Formula	System	Functional	Remark	Result
non-crystalline InGaZnO4	O atom (bonded to 1 In and 2 Zn; 3.19 Å from the defect) at an O vacancy (charge +2; the missing O was bonded to 2 In and 2 Zn; nearest metals Zn at 2.2 Å, In at 2.4 Å, In at 2.4 Å, Ga at 3.0 Å and Zn at 3.5 Å)	HSE06 on r²SCAN geometries	such values missed their lab check; a learned potential made the glass; includes a lasting rearrangement of the glass	NQCC C_Q for ¹⁷O 6.16 MHz
amorphous In-Ga-Zn-O (In:Ga:Zn = 5:1:3)	O atom (bonded to 2 In and 2 Zn; 2.86 Å from the defect) at interstitial H (charge -1; as H on metal; nearest metals In at 2.0 Å, In at 2.0 Å, Zn at 2.4 Å, Zn at 2.8 Å and In at 3.6 Å)	HSE06 on r²SCAN geometries	such values missed their lab check; a learned potential made the glass; usually not the lowest form at this charge	NQCC C_Q for ¹⁷O 2.04 MHz
amorphous In-Ga-Zn-O (In:Ga:Zn = 3:1:2)	O atom (bonded to 3 In at 2.07 to 2.14 Å), quenched structure 1, no defects	r2SCAN	such values missed their lab check; a learned potential made the glass	NQCC C_Q for ¹⁷O 4.98 MHz; asymmetry parameter η of the electric field gradient tensor 0.12
amorphous In-Ga-Zn oxide (In:Ga:Zn = 1:3:2)	O atom (bonded to 1 In, 1 Ga and 2 Zn; 2.75 Å from the defect) at interstitial H (charge -1; as a hydroxyl; nearest metals Zn at 2.4 Å, Zn at 2.5 Å, Zn at 2.8 Å, In at 2.9 Å and Ga at 2.9 Å)	HSE06 on r²SCAN geometries	such values missed their lab check; a learned potential made the glass; metals trap two of the electrons, and in HSE06 such forms are almost never as stable as charge +1	NQCC C_Q for ¹⁷O -2.77 MHz
amorphous In-Ga-Zn-O (In:Ga:Zn = 3:1:1)	O atom (bonded to 3 In; 2.59 Å from the defect) at an O vacancy (charge +2; the missing O was bonded to 2 In and 2 Zn; nearest metals In at 2.0 Å, Zn at 2.3 Å, Zn at 2.3 Å, In at 3.0 Å and Zn at 3.4 Å)	HSE06 on r²SCAN geometries	such values missed their lab check; a learned potential made the glass; includes a lasting rearrangement of the glass	NQCC C_Q for ¹⁷O 3.50 MHz
amorphous In-Ga-Zn oxide (In:Ga:Zn = 4:1:1)	O atom (of a hydroxyl; neighbours In at 2.12 Å (which has 5 O), In at 2.21 Å (6 O), Zn at 2.36 Å (5 O); H at 0.984 Å; 0.98 Å from the defect) at interstitial H (charge +1; as a hydroxyl; nearest metals Ga at 2.5 Å, In at 2.5 Å, In at 2.5 Å, Zn at 2.7 Å and In at 3.3 Å)	r2SCAN	such values missed their lab check; a learned potential made the glass	NQCC C_Q for ¹⁷O -4.76 MHz; asymmetry parameter η of the electric field gradient tensor 0.62
amorphous ternary oxide containing indium and gallium in a mole ratio of 1 to 5	O atom (bonded to 1 In and 2 Ga; to 1 In and 3 Ga without the defect; 2.19 Å from the defect) at an O vacancy (charge +2; the missing O was bonded to 1 In and 2 Ga; nearest metals Ga at 2.0 Å, In at 2.4 Å, Ga at 2.5 Å, Ga at 3.4 Å and Ga at 3.7 Å)	r2SCAN	such values missed their lab check; a learned potential made the glass; the structure isn't a minimum in HSE06; includes a lasting rearrangement of the glass	NQCC C_Q for ¹⁷O 4.57 MHz; asymmetry parameter η of the electric field gradient tensor 0.72
amorphous In-Ga-Zn oxide (In:Ga:Zn = 1:4:1)	O atom (bonded to 2 Ga and 1 Zn; 3.78 Å from the defect) at an O vacancy (charge +2; the missing O was bonded to 1 In and 2 Ga; nearest metals Ga at 2.1 Å, Ga at 2.3 Å, Ga at 2.5 Å, In at 2.9 Å and Ga at 2.9 Å)	HSE06 on r²SCAN geometries	such values missed their lab check; a learned potential made the glass	NQCC C_Q for ¹⁷O -5.82 MHz
amorphous In-Ga-Zn oxide (In:Ga:Zn = 3:2:1)	O atom (bonded to 2 In and 1 Ga; 2.47 Å from the defect) at an O vacancy (charge +2; the missing O was bonded to 3 In and 1 Ga; nearest metals In at 2.1 Å, In at 2.5 Å, In at 2.5 Å, Ga at 2.8 Å and Ga at 3.7 Å)	HSE06 on r²SCAN geometries	such values missed their lab check; a learned potential made the glass	NQCC C_Q for ¹⁷O 6.08 MHz
amorphous In-Ga oxide (In:Ga = 3:1)	O atom (bonded to 4 In; 2.92 Å from the defect) (the higher in coupling of 2 such) at an O vacancy holding two H (charge +2; as one H on metal and a hydroxyl; the missing O was bonded to 3 In; nearest metals In at 1.8 Å, In at 2.2 Å, In at 2.3 Å, In at 3.7 Å and In at 3.7 Å)	LAK on r²SCAN geometries	such values missed their lab check; a learned potential made the glass	NQCC C_Q for ¹⁷O 3.30 MHz
amorphous In-Ga-Zn-O (In:Ga:Zn = 1:1:2)	O atom (bonded to 2 In and 1 Zn; 2.73 Å from the defect) at interstitial H (charge -1; as H on metal; nearest metals In at 1.8 Å, In at 2.0 Å, In at 2.9 Å, Zn at 3.0 Å and Zn at 3.0 Å)	r2SCAN	such values missed their lab check; a learned potential made the glass; usually not the lowest form at this charge; includes a lasting rearrangement of the glass	NQCC C_Q for ¹⁷O 5.43 MHz; asymmetry parameter η of the electric field gradient tensor 0.23
amorphous In-Ga-Zn-O (In:Ga:Zn = 1:1:4)	O atom (bonded to 1 In and 3 Zn; 3.33 Å from the defect) at an O vacancy (charge 0; the missing O was bonded to 1 In, 1 Ga and 1 Zn; nearest metals In at 1.9 Å, Zn at 2.0 Å, Ga at 2.0 Å, Zn at 3.2 Å and Zn at 3.3 Å)	LAK on r²SCAN geometries	such values missed their lab check; a learned potential made the glass; it may ionize in a larger cell	NQCC C_Q for ¹⁷O -2.00 MHz